Calculated properties

HSE06 gives a (100) film of GdVO4 (about 7 Å thick) a computed bandgap of 4.61 eV. r2SCANh predicts that Sn2SrCs2S4 [C2/m] has a computed bandgap of 1.54 eV. HSE06 predicts that ordered ScFe2Si0.5Ge0.5C [Amm2] has a computed bandgap of 0.00 eV. HSE06 predicts that the (100) face of Sn2Pd2Y [P4/nmm] (8.8 Å thick film) has a computed bandgap of 0.00 eV. HSE06 gives AuSnSb2 [I-42d] a computed bandgap of 0.00 eV. HSE06 gives the (110) face of Al4PdY5 [P4/mmm] (5.0 Å thick film) a computed bandgap of 0.00 eV. HSE06+D3(BJ) gives HfTaSe2Te2 [P2/m] a computed bandgap of 0.00 eV. r2SCAN+rVV10 predicts that MnWTa2 [Pmma] has a computed bandgap of 0.00 eV.